DFT results

With r2SCAN on r2SCAN+rVV10 geometries, we obtain for intact adsorbed AlCl3 on clean (101) face of TiO₂ in the anatase structure (coverage = 0.86/nm2) a ΔVL on adsorption with respect to the adsorbate-free substrate of 0.73 eV.
Calculations on the boron–scandium complex (B_Mg–Sc_Mg) in cubic MgO (Fm3̄m, No. 225) (charge 0, atom: Sc with 6 O at 2.02 to 2.48 Å, part of the defect) with HSE06 ΔSCF on r2SCAN geometries (remark: such values missed their lab check, which had only other elements) yield a ΔE_B(Sc 2p) relative to Sc_Mg (q = +1) of -2.15 eV.
Calculations on Y substituting for Hf paired with an O vacancy at the 180° domain wall on (110) in polar orthorhombic (Pca2₁) Hf₀.₅Zr₀.₅O₂ (tetragonal pattern inverted, polar layers in registry, alternating cation planes along c, charge state +1, defect components at fractional (0, 0, 0) and (0.25, -0.25, 0.25) of the non-polar parent, O site with 3-fold coordination, 74 Å² of wall area per defect, wall motion with oxygen crossing the cation plane) with r2SCAN on r2SCAN+rVV10 geometries (remark: not checked against measurements; depends on the cell's width; a lower path may be missing; an upper bound; uncorrected for its images' field, which can attract the wall) yield an energy barrier for the domain wall to step through the defect in the easier direction of 0.204 eV, a domain-wall step barrier through the defect, harder direction of 1.120 eV, a maximum cumulative energy rise as the domain wall passes the defect, easier direction of 1.278 eV and an overall energy barrier for the domain wall to pass the defect, harder direction of 1.278 eV.
Calculations on the etch step *Ga + *NH2 + HF(g) + HF(g) → *Ga-F + HF(g) + NH3(g) (HF turning NH2 into NH3, with a second HF as the proton's relay) on (101̄0)-oriented GaN with one Ga–NH₂ bond per surface Ga and one N–H bond per surface N (supercell cross-section 0.99 nm²) with r2SCAN+rVV10 (remark: the saddle covers only a later part of the step; the saddle covers only part of the step) yield a Ga-F distance at the transition state (a bond that the reaction forms) of 1.95 Å, a F-H distance at the transition state (a bond that the reaction forms) of 0.97 Å, a N-H distance at the transition state (a bond that the reaction forms) of 1.02 Å, a F-H bond length at the saddle point, shorter of two broken bonds of 1.44 Å, a F···H distance in the TS, longer of the two bonds that break of 2.30 Å and a scissile N–Ga bond length in the transition structure of 2.42 Å.
With transition-state theory on r2SCAN+rVV10, we obtain for the reaction O-Mn(iPr-amd)* + NH3 → O-Mn(NH2)* + HiPr-amd (co-reactant's ligand exchange; following O-H* + Mn(iPr-amd)2 → O-Mn(iPr-amd)* + HiPr-amd; the grafted Mn is bonded to one O and one OH of the surface; iPr-amd = N,N'-diisopropylacetamidinato) on α-cristobalite SiO2(101) with 4.9 single silanols per nm² (1.63 nm² cell) (remark: this method missed its lab check on barriers; a barrierless path may exist) a log10 of the reaction rate per free site in s⁻¹ from the gas at 1 Torr and 200 °C of 2.0, a log10 of the reaction rate per free site in s⁻¹ from the gas at 1 Torr and 300 °C of 2.0, a log10 of the reaction rate per free site in s⁻¹ from the gas at 1 Torr and 400 °C of 2.0, a log10 k_ads→TS (k in s⁻¹) at 100 °C of 1.7, a log10 k_ads→TS (k in s⁻¹) at 200 °C of 3.9 and a log10 k_ads→TS (k in s⁻¹) at 300 °C of 5.4.
With RPBE//rev-vdW-DF2, we obtain for Al(CH₃)₂Cl* → Al(CH₃)Cl* + CH₃* on Cp-precovered (3.7 nm⁻²) Al/Ni-terminated NiAl(110) (cell cross-section 1.64 nm^2) an energy barrier for the surface reaction from the adsorbed initial state of 1.62 eV and an apparent activation barrier, referenced to the gas-phase reactant of 1.69 eV.
Calculations on a C atom (in C8H10O2Ru; bonded to O and Ru, and to 3 W of the surface; one of 2 alike) of the adsorbed product of the step Ru(dmbd)(CO)3 → Ru(dmbd)(CO)2* + CO* (dmbd = 2,3-dimethylbutadiene) on bare (110)-oriented tungsten surface (coverage = 0.88/nm2) with r2SCAN+rVV10 (remark: the product may have lower forms) yield a r(C-O) of 1.38 Å, a r(C-Ru) of 2.11 Å, a distance from C to the nearest surface W atom of 2.07 Å, a longest C–W bond length to the surface of 2.33 Å and a height above the topmost non-hydrogen atom of the adsorbate-free surface of 1.4 Å.
With DD-PBE0 on HSE06 geometries, we obtain for Ag on Zn's site next to Na on Zn's site in wurtzite ZnO (P63mc) (charge -1, spin 1/2, about Cs symmetry, nucleus: O with 3 Zn at 1.94 to 1.95 Å and 1 Ag at 2.26 Å, 2.26 Å from the atom with the most spin, mean of 2 alike) (remark: sensitive to the k-mesh) an isotropic hyperfine parameter a for ¹⁷O of -22.4 MHz, an anisotropic ¹⁷O hyperfine coupling constant b (A∥ = a + 2b) of -14.6 MHz and a Voronoi atomic spin population ρ of 0.084 electrons.
With rev-vdW-DF2, we obtain for Al(C2H5)(MeCp) adsorbed on Al-terminated D023-ZrAl3(110) (remark: some starts fell apart, so it may be short-lived) a net QTAIM charge on the adsorbate of -0.48 e, a work function shift on adsorption at 1 adsorbate per 1.47 nm² of -0.39 eV and a maximum harmonic vibrational wavenumber of the adsorbate of 3137 1/cm.
Calculations on SiI₃* dissociation into SiI₂* and I* on the Si-terminated C49-TiSi₂(021) surface (a < c < b) with RPBE//rev-vdW-DF2 (remark: the surface itself rearranges; an adsorbate has partly split; DFT didn't follow the whole path; the saddle is mainly another motion than the bond's breaking) yield an energy barrier for the surface reaction from the adsorbed initial state of 0.09 eV.
Calculations on the arsenic vacancy (V_As) close to the interface of indium-terminated InAs(001) with Al₂O₃ (2.0 Å deep in InAs, measured from interface 1 (upper cation-terminated (001) face of InAs against Al₂O₃), 4 In neighbours) with HISS (remark: one site in one model; includes a wider rearrangement of the stack; the defect moves or rebonds away from this site; a charge may be bound only by the small cell; the same calculation in HSE06 missed its lab check) yield an effective correlation energy U_eff at charge state -1 of 0.55 eV.
Calculations on the HCl-assisted oxidation by H₂O₂ in water of the Ge-Si bond in a GeH(OH)₂-SiH₃ cluster representing SiGe (3 additional explicit water molecules, 1 M preassociated etchant, stepwise oxidation) with PBE0-D3(BJ)/SMD//B3LYP-D4 (remark: this method missed its lab check; no saddle was found, so a constrained structure stands in for it) yield a Gibbs energy at 25 °C of the second transition state, where the germanium–silicon bond breaks, referenced to infinitely separated reactants of 68.3 kJ mol⁻¹.
With HSE06 on r2SCAN geometries, we obtain for an O atom (bonded to 4 Zn at 1.91 to 2.29 Å) in amorphous In-Zn oxide (In:Zn = 2:1) (defect-free, quenched sample 8) (remark: such values missed their lab check; a learned potential made the glass) a C_Q (e²qQ/h) of ¹⁷O of 1.83 MHz.
With HSE, we obtain for the silicon–tantalum complex (Si_Hf–Ta_Hf) in orthorhombic HfO₂ (Pca2₁, No. 29) (charge -2, spin 1/2, about C1 symmetry, nucleus: O with 1 Ta at 1.99 Å and 2 Hf at 2.05 to 2.15 Å, 1.99 Å from the atom with the most spin) (remark: the electron may be partly the host's own) an isotropic hyperfine parameter a for ¹⁷O of 3.00 MHz, an anisotropic ¹⁷O hyperfine coupling constant b (A∥ = a + 2b) of -2.76 MHz, a quadrupolar coupling constant χ of oxygen-17 of 1.84 MHz, an EFG asymmetry (V_xx − V_yy)/V_zz of 0.74 and a Voronoi atomic spin population ρ of 0.027 electrons.
Calculations on a perovskite cell of 8 SrTiO₃ units with co-substitution of 2 Sr by Ca and 2 Ti by Hf (one SQS realization, zero-stress geometry, s.g. P1, a ≤ b ≤ c in pseudocubic notation) with PBEsol on r2SCAN+rVV10 geometries (remark: not checked against measurements) yield an avg. Ti Born effective charge (BEC, aa component) of 6.52 e, an avg. Ti Born effective charge (BEC, bb component) of 6.52 e, an average c-axis Born charge of titanium of 6.01 e, an avg. Hf Born effective charge (BEC, aa component) of 6.44 e, an avg. Hf Born effective charge (BEC, bb component) of 6.43 e and an average c-axis Born charge of hafnium of 5.71 e.
Calculations on antimony substituting for hafnium in tetragonal HfSiO₄ (I4₁/amd, No. 141) (charge 0, spin 1/2, about D2d symmetry, nucleus: Si with 4 O at 1.62 to 1.63 Å, 3.63 Å from the atom with the most spin, mean of 4 alike) with DD-PBE0 on HSE06 geometries (remark: this charge is never the stable one; the isotropic part lacks core polarization) yield an A_iso(²⁹Si) of -13.5 MHz and an anisotropic ²⁹Si hyperfine constant b (A∥ = a + 2b) of -1.65 MHz.